At the r²SCAN level, SrNiPdAs$_2$ in P4/nmm shows an interband ε2 (0.5 eV) of 75, an interband ε2 (0.75 eV) of 41, an interband ε2 (1 eV) of 36, an interband ε2 (1.25 eV) of 17, an interband ε2 (1.5 eV) of 11 and an interband ε2 (2 eV) of 6.8.
At the r²SCAN level, Ca$_4$In$_3$Si in Pmm2 shows a states at the Fermi level of 0.49 per eV per atom.
According to r²SCAN, CaCu$_6$In$_6$ in Immm has a plasma frequency of 5.38 eV, a rms Fermi velocity of 8.09 ×10⁵ m/s, a resistivity times mean free path of 14.5 ×10⁻¹⁶ Ω m², a lowest plasma frequency of 4.93 eV, a highest plasma frequency of 6.15 eV and a resistivity times mean free path along best axis of 11.8 ×10⁻¹⁶ Ω m².
At the r²SCAN level, NaB$_{15}$ in I2$_1$2$_1$2$_1$ shows a mean Bader basin volume (Na) of 7.3 Å³ and a mean Bader basin volume (B) of 7.6 Å³.
At the r²SCAN level, SrRh$_3$Ga$_2$ in P6/mmm shows a field gradient Vzz (Ga) of -8.83 ×10²¹ V/m², a field gradient's asymmetry (Ga) of 0.00, a quadrupole coupling size (Ga) of 36.5 MHz and a highest NQR line (Ga) of 18.3 MHz.
According to r²SCAN, Mg$_8$In$_2$Bi in C2/m has a colour CIELAB (L*) of 92, a colour CIELAB (a*) of 0.00, a colour CIELAB (b*) of 0.00 and a colour CIELAB (C*) of 0.00.
At the r2SCAN shifted to the HSE06 gap level, Bi$_3$O$_3$(AsO$_4$) in R3m shows a refractive index at long wavelengths of 2.19, an electronic permittivity of 4.79, a refractive index at 589 nm of 2.27, a birefringence at long wavelengths of 0.075, a birefringence at 589 nm of 0.090 and a Abbe number of 19.
According to r²SCAN, Sr2GeO4 in Ama2 has an elastic constant (C11) of 126 GPa, an elastic constant (C12) of 55.8 GPa, an elastic constant (C13) of 47.5 GPa, an elastic constant (C22) of 85.7 GPa, an elastic constant (C23) of 70.3 GPa and an elastic constant (C33) of 164 GPa.
At the r²SCAN level, HoB6O9(OH)3 in R3c shows a volume of 9 Å³ per atom.
According to r2SCAN+rVV10, Sr8P5Te in I-4 has a calculated band gap with spin-orbit coupling of 0.00 eV.
According to r²SCAN, YScRu4 in F-43m has a shear modulus of 31.2 GPa, a Young's modulus of 88.5 GPa, a Poisson ratio of 0.42, a density of 8.80 g/cm³, a hydrostatic bulk modulus of 181 GPa and a universal anisotropy index of 2.8.
According to r²SCAN, ScCoPdSn in F-43m has a largest spin moment within a sphere of 1.71 μB.
According to r2SCAN+U, MnO(OH) in Pnma has an energy above hull of 0.0 meV/atom and a density of 4.12 g/cm³. When it is measured, the density is 4.144 g/cm³ (groutite, measured specific gravity).
At the r²SCAN level, Ni$_3$ZnGa$_2$ in P4/mmm shows a colour CIELAB (L*) of 72, a colour CIELAB (a*) of 3, a colour CIELAB (b*) of 7 and a colour CIELAB (C*) of 8.
According to r²SCAN, YIr$_3$Si$_2$ in Imma has a calculated band gap with spin-orbit coupling of 0.00 eV.
At the HSE06 level, KCaCl$_3$ in Cmcm shows a calculated band gap of 6.9 eV.
According to r²SCAN, TiAuSi$_2$ in Cmcm has an interband ε2 (3 eV) of 15 and an interband ε2 (5 eV) of 10.
According to HSE06, Rb$_3$As$_2$Br$_9$ in P-3m1 has a calculated least direct gap of 2.45 eV and a calculated band gap with spin-orbit coupling of 2.41 eV.
At the r²SCAN level, ScTi2Ga4 in I4/mmm shows a nearest neighbours (Ga–Ga) of 2.60 Å, a nearest neighbours (Ti–Ga) of 2.73 Å and a nearest neighbours (Sc–Ga) of 2.79 Å.
At the r2SCAN+U+rVV10 level, (NH4)2CrF6 in P-3m1 shows a mean Bader charge (N) of -1.13 e, a mean Bader charge (H) of 0.51 e, a mean Bader charge (Cr) of 2.33 e and a mean Bader charge (F) of -0.69 e.
According to r2SCAN+rVV10, Rb$_2$CuTaSe$_4$ in Fddd has a field gradient Vzz (Rb) of 1.09 ×10²¹ V/m², a field gradient's asymmetry (Rb) of 0.85, a quadrupole coupling size (Rb) of 3.52 MHz, a highest NQR line (Rb) of 1.96 MHz, a field gradient Vzz (Cu) of -1.26 ×10²¹ V/m² and a field gradient's asymmetry (Cu) of 0.47.
At the r²SCAN level, InHfTaO$_6$ in P-31c shows a quadrupole coupling size (Hf) of 1418 MHz, a highest NQR line (Hf) of 304 MHz, a field gradient Vzz (Ta) of 13.7 ×10²¹ V/m², a field gradient's asymmetry (Ta) of 0.00, a quadrupole coupling size (Ta) of 1049 MHz and a highest NQR line (Ta) of 225 MHz.
At the r²SCAN level, TiTaB3 in Cmcm (remark: metallic, and in good metals electrons carry most of the heat) shows a bulk over shear modulus of 1.14, a longitudinal sound speed of 8.20 km/s, a transverse sound speed of 5.21 km/s, a mean sound speed of 5.73 km/s, a Debye temperature of 802 K and a minimum lattice thermal conductivity of 2.3 W/(m K).
At the r²SCAN level, AgBiGe$_2$S$_6$ in C2/c shows a mean Bader basin volume (Ag) of 20.3 Å³, a mean Bader basin volume (Bi) of 22.8 Å³, a mean Bader basin volume (Ge) of 13.4 Å³ and a mean Bader basin volume (S) of 27.8 Å³.